[r²SCAN] Ag3Sn (space group Cmcm): states at the Fermi level per eV per atom of its element (Ag 4d) = 0.046, states at the Fermi level per eV per atom of its element (Sn 5s) = 0.059, states at the Fermi level per eV per atom of its element (Sn 5p) = 0.53